First-principles data

Compound & System & Theory & Remark & Ground-state Bader charge of Cl [e] & QTAIM charge of Cl in the presence of the core hole, including the hole's charge [e] & Core-hole-induced increase in the adsorbate's Bader electron count (overestimates CT) & Spread of the Cl 2p3/2 initial-state shifts across like atoms (highest minus lowest) [eV] \\
\hline
fluorinated monoclinic HfO2(-111), with 18.3 F per nm² & Cl atom (bonded to Ti; one of 3 alike) of intact adsorbed TiCl4, coverage 0.76 per nm² & r²SCAN on r²SCAN+rVV10 geometries & the surface is metastable, as it has a lower form; partly dissociated, with a bond stretched by over 18%; a bond of the surface opens & -0.45 & 0.14 & 0.15 & 0.13 \\